Simulation summary

| formula | space group | method | result |
|---|---|---|---|
| alpha-CrSr2O4 | I4/mmm, #139 | r2SCAN meta-GGA | shear modulus 84 GPa; Young's modulus 212 GPa |
| MgBa3O4 | P4/nmm, #129 | r2SCAN+rVV10 | density 5.77 g/cm³; energy above competing phases 18 meV/atom; cohesive energy 5.35 eV/atom |